{"compound": "Ti₂MnCo", "space_group": "Fm3̄m", "method": "rSCAN", "D(E) averaged from about 0.4 eV below to about 0.4 eV above EF [states/eV per atom]": 0.413}
{"compound": "wurtzite CdTe", "space_group": "P63mc", "system": "(10-10) surface, 16.2 Å film", "method": "LDA", "remark": "doubtful: it includes the strain energy of another functional's geometry", "surface energy σ [J/m2]": 0.30}
{"compound": "Ge₇Si₅", "space_group": "Cm", "method": "r2SCAN", "computed largest energy gap near the Fermi level [eV]": 0.410, "computed energy gap between occupied and unoccupied states [eV]": 0.410}
{"compound": "Ti₃Hf₂C₂N₃", "space_group": "Cm", "method": "SCAN", "D(E) averaged from about 0.4 eV below to about 0.4 eV above EF [states/eV per atom]": 0.294}
{"compound": "wurtzite CdS", "space_group": "P63mc", "system": "(10-10) surface, 10.9 Å film", "method": "PBE0@PBE", "computed electronic band gap [eV]": 3.03, "experiment": "bulk CdS (hexagonal, P63mc): band gap 2.42 eV"}
{"compound": "Heusler Ni2MnSn", "space_group": "Fm-3m", "system": "In substituting for Sn, 25% In", "method": "LDA", "D(E) averaged from about 0.4 eV below to about 0.4 eV above EF [states/eV per atom]": 0.685, "spin polarisation near the Fermi level [%]": -28.12, "net spin magnetization integrated over the cell [μ_B]": 15.56, "highest spin magnetic moment among all atomic sites [μ_B]": 3.273}
{"compound": "SiC", "space_group": "Amm2", "system": "neutral missing carbon atom (next to 2 C), biaxially strained by +3% in the (001) plane (ordered-cell indices), supercell of 32 atoms", "method": "PBE", "computed energy gap between occupied and unoccupied states [eV]": 0.000}
{"compound": "TiFe", "space_group": "Pm-3m", "system": "neutral Ti vacancy, 32-atom cell", "method": "PBE", "average outward relaxation of the first-neighbor shell around the defect [angstrom]": 0.039, "largest atomic shift in the host crystal [angstrom]": 0.097}
{"compound": "(100)-oriented Mg₂ZnO₃ surface", "space_group": "C2/m", "system": "thickness t = 19.2 Å", "method": "PBE", "computed electronic band gap [eV]": 2.46}
{"compound": "CaCu5-type SrCu₅", "space_group": "P6/mmm", "system": "zirconium on the strontium site, 16.7% Zr doping", "method": "LDA", "D(E) averaged from about 0.4 eV below to about 0.4 eV above EF [states/eV per atom]": 0.465}
{"compound": "SiSn", "space_group": "Pmma", "system": "antimony on the tin site, 1 in every 16 substituted", "method": "PW91", "D(E) averaged from about 0.4 eV below to about 0.4 eV above EF [states/eV per atom]": 0.166}
{"compound": "(001)-oriented CaC₂ surface", "space_group": "I4/mmm", "system": "thickness t = 6.3 Å", "method": "HSE06", "computed electronic band gap [eV]": 3.57}